Calculated properties

Within GGA-PBEsol, orthorhombic SZO (Pnma) is found to have an elastic Debye temperature θD of 550.4 K. SrPbSe2 (R-3m) was studied in GGA-PBEsol, where its elastic Debye temperature θD equals 223.1 K. ZrMoC2 (P4/mmm) (on the lattice of TaMoC2) was studied in r²SCAN, where its elastic Debye temperature θD equals 781.1 K. GeHgTe2 (R-3m) was studied in GGA-PBE, where its elastic Debye temperature θD equals 171.7 K. KTiH3 (Pm-3m) was studied in PET-OMat-S (machine-learned potential) (remark: not the ground state), where its elastic Debye temperature θD equals 484.1 K. HgZn3S2Se2 (P3m1) was studied in LDA, where its elastic Debye temperature θD equals 256.2 K. Within LDA, ordered Cd0.5Mg0.5 (P-6m2) (lattice fixed to that of CdZn) is found to have an elastic Debye temperature θD of 316.8 K. BaSrZr2O6 (Pmm2) was studied in GGA-PBEsol, where its elastic Debye temperature θD equals 513.1 K. Within GGA-PBEsol, GaAl2Sb3 (P3m1) is found to have an elastic Debye temperature θD of 271.4 K. Within GGA-PBEsol, Zr2CoAuSn2 (R3m) is found to have an elastic Debye temperature θD of 325.3 K. Within GGA-PBEsol, Al4PAsSb2 (P3m1) is found to have an elastic Debye temperature θD of 332.7 K. Within GGA-PBEsol, cadmium tetraphosphide (P21/c) is found to have an elastic Debye temperature θD of 337.4 K. ordered Ga0.5Al0.5Sb (P3m1) was studied in LDA, where its elastic Debye temperature θD equals 276.8 K. Within r2SCAN+rVV10, lead metasilicate (Cmcm) is found to have an elastic Debye temperature θD of 452.9 K. herzenbergite (tin monosulfide) was studied in LDA, where its elastic Debye temperature θD equals 263.8 K. When it is measured, the Debye temperature is 198 K (from elastic constants, ultrasonic pulse echo). InGa2Al3Sb6 (Pm) was studied in MACE-MPA-0 (machine-learned potential), where its elastic Debye temperature θD equals 235.8 K.